Within PBE, a freestanding sheet of InBiSe2Te (ε_biax = +0.5% in plane) is found to have a calculated band gap of 0.9 eV.
Li2AsCl [P-6m2] (at 8 GPa) was studied in PBE, where its calculated band gap equals 0.0 eV.
Within HSEsol, a freestanding sheet of CoCl2 (cobalt chloride) (uniaxial strain ε_yy = +1%, y in-plane and ⊥ shortest lattice vector) is found to have a calculated band gap of 4.0 eV.
c-boron arsenide was studied in GLLB-SC, where its calculated band gap equals 1.7 eV. When it is measured, the band gap is 1.8 eV (approximate value).